Ag3Au4Pd5 in #115, pair: Ag Au by a learned potential => lowest energy to swap two atoms with a machine-learned force field (MLFF-optimized cells, not reoptimized by DFT) 0.03 eV, energy above the parent crystal of the most favorable other chemical ordering, from a machine-learning interatomic potential in cells optimized by it and not by DFT (smallest cells, or any if clearly below the parent) 2 meV atom⁻¹